{"compound": "the aqueous cleavage of the Si-P bond of SiF3-PH2 (a cluster model of phosphorus-doped silicon) by HF", "system": "3 further explicit waters, etchant at 1 mol/L, associative path", "method": "ωB97M-V/SMD//B3LYP-D4", "remark": "this method missed its lab check", "Gibbs energy of the third intermediate relative to the separated reactants (adduct, 25 °C) [kJ/mol]": -67.8, "Gibbs energy of the fourth transition state relative to the separated reactants (Si-P breaks and H transfer, 25 °C) [kJ/mol]": -49.8, "Gibbs energy of the product complex relative to the separated reactants (25 °C) [kJ/mol]": -88.1}
{"compound": "Si-N cleavage reaction in the SiN_x wet etch by aqueous HF (model cluster SiF3-NHSiH3)", "system": "associative attack at 1 molar etchant, with 6 more water molecules included explicitly", "method": "r2SCAN-D4/SMD//B3LYP-D4", "remark": "this method missed its lab check", "Gibbs energy of the third intermediate relative to the separated reactants (adduct, 25 °C) [kJ/mol]": -55.7, "Gibbs energy of the fourth transition state relative to the separated reactants (Si-N breaks and H transfer, 25 °C) [kJ/mol]": -23.0, "Gibbs energy of the product complex relative to the separated reactants (25 °C) [kJ/mol]": -58.0}